DFT results

r²SCAN run on (010)-oriented monoclinic Sc₂Ni₂Si surface [C2/c, No. 15], 7.5 Å film finished: density of states within about 0.2 eV of the Fermi level = 0.746 states/eV per atom